First-principles data

Formula	System	Method	Remark	Lattice constant a [Å]	Lattice constant c [Å]
GaN with 8.33% cation-site B doping in the layered-hexagonal (h-BN-type) phase, layers held planar	clamped to the wurtzite phase's (0001) plane at -3% biaxial strain, one quasi-random Ga44B4N48 cell	r²SCAN	not checked against measurements	3.038	6.090